Calculated properties

Within r2SCAN+rVV10, tetrakis(dimethylamido)zirconium adsorbed on methyl-terminated amorphous SiO2 with residual OH (2.8 Si-CH3 and 1.4 OH per nm²), a model of SiOCH (1.45 nm² cell) (remark: not checked against measurements; one patch of a glass that a learned potential made; the slab may have a lower form) is found to have a molecular adsorption energy (negative if bound) of -1.27 eV.

Within optB88-vdW//r2SCAN+rVV10, 1-hexyne adsorbed on clean W(110) (1.13 nm² cell) (remark: not checked against measurements) is found to have a molecular adsorption energy (negative if bound) of -4.44 eV.